First-principles data

At the GGA-PBEsol level, Ag2ScInBr6 (space group R3) shows a bulk modulus of 30 GPa.